Calculated properties

methylated amorphous SiO2 (a model of SiOCH), with 2.8 Si-CH3 and 1.4 OH per nm², reaction OH* + Hthd → thd* + H2O (Hthd = 2,2,6,6-tetramethyl-3,5-heptanedione (enol)), 1.45 nm² cell, gas at 10 Pa by transition-state theory on HSE06-D3(BJ)//r²SCAN+rVV10 (remark: r2SCAN+rVV10 missed its lab check on sticking probabilities; a higher saddle may lie on the way; one patch of a glass that a learned potential made; the slab may have a lower form) → activation energy for reaction out of the adsorbed state from the Arrhenius equation at 250 °C 2.05 eV, log10(k/s⁻¹) from the adsorbed state at 250 °C -8.0, decadic logarithm of the reaction probability per incident molecule at 250 °C -16.7